Computed values

| Compound | Symmetry | Case | Functional | Remark | Result |
|---|---|---|---|---|---|
| SrIn6Ga2 | P4/mmm | - | HSE06 | - | N(E) within ~0.4 eV of E_F 0.382 states/eV per atom |
| SrGa6 | P4/mmm | neutral Ga vacancy defect (Vac_{Ga}) (5-fold site), Ga-rich case, periodic cell with 28 atoms | HSE06 | doubtful: it includes the strain energy of another functional's geometry | ΔE_f 0.98 eV |
| BaNbAs | P4/nmm | - | PBEsol | - | N(E) within ~0.4 eV of E_F 0.493 states/eV per atom |
| C15 NbCo2 | Fd-3m | Ga substituting for Co, 1 in 16 | r2SCAN | - | energy of substitution -0.97 eV |
| (100)-oriented scandium tantalate surface | Pmn21 | film thickness 5.9 Å | r2SCAN | - | electron affinity 2.51 eV |
| (110)-oriented lead dioxide surface | I4/m | film thickness 15.9 Å | rev-vdW-DF2 | - | VBM depth below vacuum 7.88 eV |
| Ba3PbO4 | Amm2 | - | MVS | - | average electron effective mass 0.90 m_e |
| ordered InSe0.5S0.5 | Pmn21 | - | PBEsol | doubtful: it relaxed to a cell whose proportions differ from the given one's by over 8%; without LO-TO splitting | maximum zone-center phonon frequency (no LO-TO splitting) 292 cm-1 |